First-principles data

- Pb2Sn2SeTe3 (R-3m, rhombohedral), (10-10)-oriented surface, film thickness 6.4 Å: DFT-r2SCAN valence band maximum below the vacuum level 4.6 eV
- Ti7Fe5Co (Cm, monoclinic): DFT-PBEsol ρ 6.531 g/cm3, average nearest-neighbor distance 2.472 Å, lattice parameter a 8.388 Å, cell length b 4.798 Å, lattice constant c 8.963 Å, cell angle beta (conventional cell) 108.4 °